DFT results

compound & system & functional & remark & result \\
\hline
GaAs (F-43m) at a substitutional Si doping level of 3.4×10²⁰ cm⁻³ (As-site dopant fraction x = 1.56%) & periodic neutral impurities, r2SCAN lattice of the undoped host & DFT (r2SCAN) & - & average relative change in lattice parameter for an unconstrained cell -0.017 %; doping-induced linear strain coefficient β (ε = βN) -0.51 Å^3 \\
InGaZnO4 (space group R3m) with 6.25% Ti substitution on the Ga sublattice (7.7×10²⁰ cm⁻³) & crystal with separate Ga and Zn layers, periodically repeated neutral dopants, lattice parameters fixed at the undoped r2SCAN values & DFT (r2SCAN) & not checked against measurements & average relative change in lattice parameter for an unconstrained cell 0.171 %; Δc/c upon cell relaxation 0.145 %; basal-plane strain upon cell relaxation 0.184 %; doping-induced linear strain coefficient β (ε = βN) 2.23 Å^3; calculated lattice-strain contribution to the doping-induced band gap change -0.019 eV \\
Si (Fd-3m) with B on 0.781% of the Si sites (3.9×10²⁰ cm⁻³) & periodic array of neutral dopants, at the undoped r2SCAN lattice & DFT (r2SCAN) & - & average relative change in lattice parameter for an unconstrained cell -0.229 %; doping-induced linear strain coefficient β (ε = βN) -5.92 Å^3 \\
Sb-substituted InGaZnO4 (R3m, 11.1% of the In sublattice, 1.4×10²¹ cm⁻³) & crystal with separate Ga and Zn layers, periodically repeated neutral dopants, lattice parameters fixed at the undoped r2SCAN values & DFT (r2SCAN) & not checked against measurements & average relative change in lattice parameter for an unconstrained cell 0.258 %; Δc/c upon cell relaxation 0.041 %; basal-plane strain upon cell relaxation 0.366 %; doping-induced linear strain coefficient β (ε = βN) 1.89 Å^3; calculated lattice-strain contribution to the doping-induced band gap change -0.024 eV \\
Zr-substituted InGaZnO4 (R3m, 25% of the In sublattice, 3.1×10²¹ cm⁻³) & crystal with separate Ga and Zn layers, periodically repeated neutral dopants, lattice parameters fixed at the undoped r2SCAN values & DFT (r2SCAN) & not checked against measurements & average relative change in lattice parameter for an unconstrained cell 0.436 %; Δc/c upon cell relaxation 0.056 %; basal-plane strain upon cell relaxation 0.627 %; doping-induced linear strain coefficient β (ε = βN) 1.42 Å^3; calculated lattice-strain contribution to the doping-induced band gap change -0.041 eV \\
2H-WS2 (P63/mmc) with a substitutional Ta_W density of 7.7×10²⁰ cm⁻³ (4.17% of the W sublattice) & periodically doped layered bulk, dopants neutral, r2SCAN+rVV10 cell kept as before doping & r²SCAN+rVV10 & not checked against measurements & average relative change in lattice parameter for an unconstrained cell -0.068 %; Δc/c upon cell relaxation -0.827 %; basal-plane strain upon cell relaxation 0.311 %; doping-induced linear strain coefficient β (ε = βN) -0.89 Å^3; calculated lattice-strain contribution to the doping-induced band gap change -0.047 eV \\
SnO2 (tetragonal, P42/mnm) with 6.25% Ta occupancy of the Sn site (1.7×10²¹ cm⁻³) & periodic neutral impurities, r2SCAN lattice of the undoped host & DFT (r2SCAN) & not checked against measurements & average relative change in lattice parameter for an unconstrained cell 0.293 %; Δc/c upon cell relaxation 0.265 %; basal-plane strain upon cell relaxation 0.307 %; doping-induced linear strain coefficient β (ε = βN) 1.70 Å^3; calculated lattice-strain contribution to the doping-induced band gap change -0.101 eV \\
ZnO (P63mc) with Al on 6.25% of the Zn sites (2.6×10²¹ cm⁻³) & periodic array of neutral dopants, at the undoped r2SCAN lattice & DFT (r2SCAN) & not checked against measurements & average relative change in lattice parameter for an unconstrained cell -0.033 %; Δc/c upon cell relaxation 0.151 %; basal-plane strain upon cell relaxation -0.126 %; doping-induced linear strain coefficient β (ε = βN) -0.13 Å^3; calculated lattice-strain contribution to the doping-induced band gap change -0.002 eV \\
InAs (F-43m) at a substitutional Zn doping level of 5.6×10²⁰ cm⁻³ (In-site dopant fraction x = 3.12%) & ordered neutral dopants, lattice constants fixed at pristine r2SCAN+rVV10 values & DFT (r2SCAN) & not checked against measurements & average relative change in lattice parameter for an unconstrained cell -0.256 %; doping-induced linear strain coefficient β (ε = βN) -4.61 Å^3; calculated lattice-strain contribution to the doping-induced band gap change 0.042 eV \\
c-Ge (Fd-3m) at a substitutional Al doping level of 3.4×10²⁰ cm⁻³ (atomic fraction 0.781%) & periodic neutral impurities, r2SCAN lattice of the undoped host & DFT (r2SCAN) & - & average relative change in lattice parameter for an unconstrained cell 0.023 %; doping-induced linear strain coefficient β (ε = βN) 0.68 Å^3 \\
hexagonal ZnO (P63mc) with Cd substituting for 6.25% of the Zn atoms (2.6×10²¹ cm⁻³) & periodic neutral impurities, r2SCAN lattice of the undoped host & DFT (r2SCAN) & not checked against measurements & average relative change in lattice parameter for an unconstrained cell 0.675 %; Δc/c upon cell relaxation 0.715 %; basal-plane strain upon cell relaxation 0.654 %; doping-induced linear strain coefficient β (ε = βN) 2.55 Å^3; calculated lattice-strain contribution to the doping-induced band gap change -0.031 eV \\
c-Si (Fd-3m) at a substitutional N doping level of 3.9×10²⁰ cm⁻³ (atomic fraction 0.781%) & periodic doping, neutral charge state, lattice vectors held at pristine r2SCAN values, 3m symmetry at the dopant & DFT (r2SCAN) & another form is close in energy, and other methods may prefer it & average relative change in lattice parameter for an unconstrained cell -0.229 %; doping-induced linear strain coefficient β (ε = βN) -5.91 Å^3 \\